Simulation summary

Q: What does HSE06 give for the Ba_Hf–S_O complex in m-HfO₂ (charge -1, spin 1/2, on the O site with 3 Hf at a mean 2.08 Å, about C1 symmetry, nucleus: S with 2 O at 2.31 to 2.54 Å, 3 Hf at 2.45 to 2.71 Å and 1 Ba at 2.97 Å, part of the defect and with the most spin) (remark: this charge is never the stable one; the isotropic part lacks core polarization)?
A: The ³³S A-tensor eigenvalue with the smallest absolute value is -27.1 MHz, the intermediate-magnitude principal value of the ³³S hyperfine tensor is -27.5 MHz and the ³³S A-tensor eigenvalue with the largest absolute value is 154 MHz.

Q: What does transition-state theory on r²SCAN+rVV10 give for one Cl2 molecule in amorphous Si4O5N2 (at one cell's bottleneck, in a ring of 7 Si, 3 N and 4 O atoms, centred 2.13 Å from the nearest atom of the undisturbed glass, closest contact Cl to O 2.57 Å) (remark: not checked against measurements; a learned potential made the glass; for the intact gas, which may also react with the glass; uncertain by an order of magnitude or more; a real film may be far more permeable)?
A: The base-10 logarithm of the gas permeability of that cell in mol/(m·s·Pa) at 25 °C in the dilute limit is -89.6, the base-10 logarithm of the gas permeability of that cell in mol/(m·s·Pa) at 200 °C in the dilute limit is -62.7, the base-10 logarithm of the gas permeability of that cell in mol/(m·s·Pa) at 400 °C in the dilute limit is -49.0 and the base-10 logarithm of the gas permeability of that cell in mol/(m·s·Pa) at 900 °C in the dilute limit is -35.0.

Q: What does r²SCAN + harmonic transition-state theory give for an excess carbon atom in a-Ti₃₅Si₂₂N₄₃ (mean over cells, no tunneling) (remark: not checked against measurements; a most stable site has a host atom moved to another place, and a lower one may have been missed; a site's energy may be too low, if the glass itself settled; a cell of the glass isn't fully settled; the settled glass's own saddles weren't calculated, which makes the barrier unsure; for H in metallic glasses such barriers are mostly above the measured ones; a learned potential made the glass; may be off by several orders of magnitude)?
A: The log₁₀[D(25 °C)/(m²/s)] is -52.2, the log₁₀[D(100 °C)/(m²/s)] is -43.0 and the log₁₀[D(400 °C)/(m²/s)] is -26.7.

Q: What does HSE06 give for one H sitting in an O vacancy of amorphous In-Y oxide having In:Y = 5:1 (mean over sites) (remark: a learned potential made the glass; not checked against measurements)?
A: The H incorporation energy per atom in the vacancy, referenced to H₂ gas, charge 0 when empty and +1 when filled, Fermi level at the CBM (negative is favorable) is -0.38 eV and the H incorporation energy per atom in the vacancy, referenced to H₂ gas, charge +2 when empty and +1 when filled, Fermi level at the CBM (negative is favorable) is -0.11 eV.

Q: What does HISS give for oxygen interstitial near the heterointerface of an amorphous HfO₂ film on amorphous InGaZn₄O₇ (0.5 Å into the amorphous InGaZn4O7 from interface 1, bonded to 1 Ga + 1 In + 2 Zn at charge 0, bonded to 1 Ga + 1 In + 2 Zn at charge -2) (remark: one site in one model; the glass itself may hold the carrier; includes a wider rearrangement of the stack; the defect moves or rebonds away from this site; the same calculation in HSE06 missed its lab check)?
A: The (0/-2) charge transition level above the VBM of amorphous InGaZn₄O₇ is 2.50 eV.

Task: estimate the PBEsol ΔSCF on r²SCAN+rVV10 geometries result for a C atom (bonded to N and 3 C; C-N 1.46 Å, C-C 1.53 to 1.54 Å) of intact adsorbed Mo(NtBu)2(NMe2)2 on amorphous Al2O3 with 7.2 OH per nm² (coverage 0.45 per nm²) (remark: not checked against measurements; one small patch, and a learned potential made the glass; the surface is metastable, as it has a lower form; at best metastable, as a reacted form is lower; a bond of the surface opens).
Answer: core-level C 1s binding-energy shift (relative to C bonded to N and 3 C in gaseous Mo(NtBu)2(NMe2)2) 0.29 eV

Task: estimate the r²SCAN ΔSCF on HSE06 geometries result for an N atom (bonded to 4 Si at 1.78 to 1.96 Å; 2.1 Å from the defect's centre; 4.1 Å into the amorphous Si3N4 from the interface at the N face (000-1) of Al0.25Ga0.75N) at an N vacancy (charge +3; 4.0 Å into the amorphous Si3N4 from the interface at the N face (000-1) of Al0.25Ga0.75N) in a stack of Si₃N₄ on polar Al₀.₂₅Ga₀.₇₅N surfaces (remark: atoms' shifts narrowly missed their lab check; one small model of the interface).
Answer: N 1s core-level shift (CLS) referenced to the same atom in the defect-free cell 2.73 eV

Q: What does ωB97M-V/SMD//B3LYP-D4 give for the breaking of the Si–F bond in Si(OH)₃-F by aqueous OH⁻ (2 further explicit waters, etchant at 1 mol/L, associative path) (remark: this method missed its lab check)?
A: The electronic energy of the pre-reaction complex with respect to the separated reactants is -96.8 kJ/mol, the ΔE_elec of TS1 (Si–O formation, H transfer) vs. separated reactants is -52.7 kJ/mol, the electronic energy of the intermediate (IM, adduct) relative to the separated-reactant asymptote is -110.8 kJ/mol, the ΔE_elec of the Si–F bond-breaking transition state TS2 vs. separated reactants is -93.3 kJ/mol and the ΔEel(separated reactants → product complex) is -120.5 kJ/mol.